With DFT (PBEsol), we obtain for Mg-doped m-HfO2 (P21/c), 6.25 cat% Mg, with 3.12% compensating O vacancies (in-plane cell vectors of the polar phase's (111) plane scaled by -2% biaxial strain, own orientation of lowest energy, one special quasi-random Hf30Mg2O62 cell) (remark: not checked against measurements; the monoclinic phase is strongly distorted) an energy relative to the polar orthorhombic Pca2_1 film of -11.6 meV per formula unit.
Calculations on the reaction Si-O + H2S → Si-SH + H-O of one molecule with one Si-O bond in borophosphosilicate glass (BPSG) with 3 B and 2 P atoms per 14 Si atoms (Si28B6P4O75 cell) (local geometry of one site selected for a low transition state: Si–O 1.62 Å, Si–O–Si 144°, 4 O nearest neighbours at the attacked Si, 2 Si at the leaving O) with transition-state theory on r²SCAN+rVV10 (remark: not checked against measurements; the glass is a bond-switching model; no tunnelling or back reaction) yield a decadic logarithm of the kinetic prefactor in s⁻¹ with the zero-point vibrational term at 900 °C of 12.3.
With HSE06 + transition-state theory with a kT/h prefactor, we obtain for a Ge dangling bond (backed by two Si and one Ge) near the interface of SiO2 on relaxed Si0.5Ge0.5(001) (0.5 Å into the Si0.5Ge0.5 from interface 2, total charge 0, reaction: Ge-H + H′2 → Ge-H′ + HH′) (remark: one path at one site in one model; this method missed its lab check) a log10(k_f/s⁻¹) with zero-point energy correction at 125 °C of -14.7, a log10(k_f/s⁻¹) with zero-point energy correction at 400 °C of -3.2, a log10(k_rev/s⁻¹) with zero-point energy correction at 125 °C of -14.7 and a log10(k_rev/s⁻¹) with zero-point energy correction at 400 °C of -3.2.
With DFT (LDA), we obtain for Ca/Nb co-doped zinc-blende GaN (16.7% Ca and 8.33% Nb, as fractions of cation sites) (stress-free, Ga36Ca8Nb4N48 SQS supercell, one configuration) (remark: not checked against measurements) a cell length a of 4.599 Å.
With rev-vdW-DF2, we obtain for the band of the symmetric N-H stretch of hydrogen-bonded NH2 bonded to Si (one mode per cell) at the reacting site after the step N-H* + Hf(NMe2)4 → N-Hf(NMe2)3* + HNMe2 on a-Si3N4 surface (4.3 NH2 nm⁻², 4.3 NH nm⁻²) (1.2 nm² per periodic cell) (remark: not checked against measurements; one small patch, and a learned potential made the glass; the product may have lower forms) an integrated IR absorption intensity per cell, polarised along the surface normal of 0.8 km/mol.
With optB88-vdW//rev-vdW-DF2, we obtain for SiHI2 adsorbed on Si-terminated C54-TiSi2(111) precovered with 3.9 (Cp) per nm² (slab cell with a surface area of 1.82 nm²) (remark: the same calculation in rev-vdW-DF2 missed its lab check on clean surfaces; the layer rearranges into a higher form than its reference, and a lower one may exist; an adsorbed state may be short-lived; the layer has a lower arrangement that the search missed) a ΔE_f (vs. HI(g), SiH4(g), H2(g)) of -1.35 eV.
Calculations on Ti_{Nb} in Nb2N (niobium subnitride) (space group P-31m) (chemical potentials bounded by the elemental phases or spontaneous vacancy formation, competing compounds not considered) with RPBE on r²SCAN geometries (remark: not checked against measurements) yield a dissolution energy of Ti from bulk Ti (Nb-rich) of -0.68 eV and a dissolution energy of Ti from bulk Ti (N-rich) of -1.90 eV.
Calculations on an O atom (bonded to 2 In and 2 Ga; 3.38 Å from the defect) at interstitial H (charge -1; as H on metal; nearest metals Ga at 1.6 Å, In at 2.1 Å, Ga at 2.8 Å, Ga at 2.8 Å and Ga at 2.8 Å) in non-crystalline In-Ga oxide of metal composition In:Ga = 1:2 with HSE06 on r²SCAN geometries (remark: such values missed their lab check; a learned potential made the glass; usually not the lowest form at this charge; the sign means little, as η is near 1) yield a NQCC C_Q for ¹⁷O of 2.42 MHz.
With DFT (PBEsol), we obtain for the B_{Ge}-F_{i} complex in diamond-cubic germanium (space group Fd-3m) (at the measured lattice, charge 0, Cs symmetry, local vibrational mode: the 2nd highest of 4, an asymmetric Ge-B-Ge stretch) a harmonic vibrational frequency (64-site supercell, single k-point) of 579 cm⁻¹.
With hybrid DFT (HSE06), we obtain for N on O's site next to a vacancy of Ga in β-Ga2O3 (space group C2/m) (on the Ga site with 4 O neighbours at a mean 1.84 Å and the O site with 3 Ga neighbours at a mean 1.87 Å, net spin 1 μB at charge -1 and 0 μB at charge -2, in a metastable form at charge -1) (remark: one charge is never the lowest (negative U); such energies were too low in their lab check) an E_em^vert (e⁻ capture, initial q = -1) of 0.19 eV and a vertical photoionization energy for electron emission from charge state -2 of 3.44 eV.
With r²SCAN+rVV10, we obtain for the reaction O-WF5* + Me2NNH2 → O-WF4(NHNMe2)* + HF (co-reactant's ligand exchange; following O-H* + WF6 → O-WF5* + HF; the grafted W is bonded to one O of the surface) on hydroxylated α-cristobalite SiO2(101) (single silanols, 4.9 OH/nm²) (A_cell = 1.63 nm²) (remark: not checked against measurements) an E_ads before reaction (negative = bound) of -1.14 eV, an overall reaction energy ΔE (isolated reactants → isolated products) of -0.20 eV, a relative energy of the adsorbed product state before desorption (separated reactants = 0) of -0.79 eV and a desorption energy E_des of the gaseous product of 0.60 eV.
Calculations on Ir_{Zn} in wurtzite zinc monoxide (space group P6_3mc) (charge 0, spin 3/2, about C3v symmetry, nucleus: O with 3 Zn at 1.96 to 1.97 Å and 1 Ir at 2.13 Å, 2.13 Å from the atom with the most spin) with PBEsol on HSE06 geometries yield a ¹⁷O hyperfine coupling (A_xx + A_yy + A_zz)/3 of -15.0 MHz, a ¹⁷O dipolar hyperfine coupling T (A∥ = a_iso + 2T) of -3.19 MHz, a ¹⁷O NQCC of -1.84 MHz and a site spin magnetisation (Voronoi-cell integration) of 0.155 electrons.